DFT results

ωB97M(2) with measured sublimation enthalpies predicts that the reaction MoI4(g) + SiH4(g) → Mo(s) + SiI4(g) + 2 H2(g) (remark: the same calculation in ωB97M-V missed its lab check) has a ΔH(298 K) of reaction of -2.22 eV.